Simulation summary

the reaction AlH3(N(CH3)3)* → AlH3* + N(CH3)3* on Ru(0001) precovered with 9.8 O per nm², 1.02 nm² cell by RPBE//rev-vdW-DF2 (remark: the barrier may be too high, as the path starts above the reactants' lowest state) → energy of the transition state less that on the clean surface, both relative to the gas 1.19 eV
H2O2* → OOH* + H* on Mo(110) precovered with 8.9 Cl/nm², slab area 1.12 × 10⁻¹⁴ cm² per cell by RPBE//rev-vdW-DF2 (remark: only an estimate, as no saddle converged; a reactant or product has no intact minimum; the clean surface's value is doubtful) → energy of the transition state less that on the clean surface, both relative to the gas 2.05 eV
the reaction HCOOH* → COOH* + H* on Rh(111) precovered with 1.9 (Cp) per nm², 1.57 nm² cell by optB88-vdW//rev-vdW-DF2 (remark: the same calculation in rev-vdW-DF2 missed its lab check on clean surfaces' barriers; the clean surface's cell may differ in width; the clean surface's value is doubtful) → energy of the transition state less that on the clean surface, both relative to the gas 0.02 eV
the reaction Ir(EtCp)(chd)* + O* → Ir(cyclo[C(CHCH3)CHCHCHCH])(chd)* + OH* on Ir(111) precovered with 7.4 O per nm², 1.61 nm² cell, chd: 1,3-cyclohexadiene by RPBE//rev-vdW-DF2 (remark: it binds differently on the clean surface; the clean surface's cell may differ in width) → energy of the transition state less that on the clean surface, both relative to the gas 0.14 eV